Computed values

[DFT (r2SCAN)] La2B12H (space group I4/mmm), no spin: mean atomic volume = 10 A^3/atom
[r²SCAN+rVV10] CoRhO2(OH)2 (space group Cm), no spin: mean atomic volume = 8 A^3/atom